germanium-I, substitutional Zr atom (Zr_Ge), uncharged defect, zirconium relaxed away from the ideal site by HSE06 (partly with r2SCAN force constants) + T-matrix and Boltzmann transport (remark: the same calculation in r2SCAN missed its lab check; from a small supercell, whose images affect the defect strongly) -> lattice thermal conductivity (LTC) with 1 × 10^17 defects/cm^3 at T = 300 K 66.3 W/(m·K), phonon thermal conductivity at 300 K and a defect density of 1 × 10¹⁸ cm⁻³ 64.7 W/(m·K), 300 K lattice thermal conductivity at a defect density of 1E19 cm-3 55.0 W/(m·K), lattice heat conductivity for 1 × 10²⁰ defects per cubic centimetre at 300 K 30.9 W/(m·K), κ_lat(300 K) at a defect concentration of 1×10²¹ cm⁻³ 10.9 W/(m·K)